With r²SCAN ΔSCF on HSE06 geometries, we obtain for an O atom (bonded to 2 Hf at 1.89 to 2.03 Å with an angle of 113°; 4.5 Å from the defect's centre; 0.3 Å into the monoclinic HfO2 from the interface) at an O vacancy with added 2 H (charge 0; 0.3 Å into the amorphous SiO2 from the interface) in a stack of layer of (001)-oriented m-HfO2 with an amorphous SiO2 underlayer (remark: atoms' shifts narrowly missed their lab check; one small model of the interface; atoms move off their sites) an O 1s BE shift vs. the mean BE inside defect-free m-HfO2 of -0.61 eV.

With HSE06 ΔSCF on r²SCAN geometries, we obtain for an O atom (neighbours In at 2.06 Å (which has 5 O), In at 2.10 Å (5 O), In at 2.13 Å (5 O); 2.61 Å from the defect) at an O vacancy (charge 0; the missing O was bonded to 2 In and 2 Ga; nearest metals Ga at 1.5 Å, Ga at 1.7 Å, In at 2.3 Å, In at 2.4 Å and Ga at 3.4 Å) in amorphous In-Ga-Zn oxide (In:Ga:Zn = 4:1:1) (remark: not checked against measurements; a learned potential made the glass; the structure isn't a minimum in HSE06) an oxygen 1s core-level binding energy minus its mean value in the film without defects of -0.14 eV.

Calculations on an O atom (neighbours Ga at 1.86 Å (which has 4 O), Ga at 1.88 Å (4 O), Zn at 2.11 Å (4 O); 2.46 Å from the defect) at interstitial H (charge -1; as H on metal; nearest metals Zn at 1.6 Å, Zn at 1.8 Å, Ga at 2.8 Å, Ga at 2.9 Å and Ga at 3.1 Å) in amorphous Ga-Zn oxide (Ga:Zn = 1:2) with r²SCAN ΔSCF (remark: not checked against measurements; a learned potential made the glass; usually not the lowest form at this charge; without the cell's charged background, about 0.2 eV higher per unit of positive charge) yield an oxygen 1s core-level binding energy minus its mean value in the film without defects of -0.12 eV.

Calculations on an O atom (neighbours Zn at 2.01 Å (which has 5 O), In at 2.12 Å (5 O), In at 2.19 Å (6 O), In at 2.24 Å (6 O); 2.55 Å from the defect) at an O vacancy holding one H (charge +1; as H on metal; the missing O was bonded to 4 In; nearest metals In at 2.0 Å, In at 2.3 Å, In at 2.6 Å, In at 2.7 Å and Ga at 3.4 Å) in amorphous mixed oxide of indium, gallium and zinc in the atomic proportions 10:1:1 with LAK ΔSCF on r²SCAN geometries (remark: not checked against measurements; a learned potential made the glass; without the cell's charged background, about 0.2 eV higher per unit of positive charge) yield an oxygen 1s core-level binding energy minus its mean value in the film without defects of -0.13 eV.